Calculated properties

cubic KTaO3; PET-MAD-S 1.6 (machine-learned potential); polycrystalline longitudinal elastic wave velocity vl 6.963 km/s; polycrystalline shear wave velocity 4.105 km/s; θD from elastic constants 579.9 K [measured: Debye temperature 594 K (cubic perovskite, from elastic constants, low-temperature limit)]